- low-density amorphous InGaZnO₄ (5.24 g/cm³) with one O atom replaced by N: HSE06 (remark: a learned potential made the glass; not checked against measurements, and a related check on crystals missed) standard deviation among sites of the thermodynamic charge transition level (+1/-1) 0.23 eV, RMS deviation of E(+1/-1) − EV from its site average 0.24 eV